{"formula": "ytterbium(III) phosphate", "sg": "#141", "xc": "r²SCAN+D3", "spin moment per Yb atom [μ_B]": 0.97}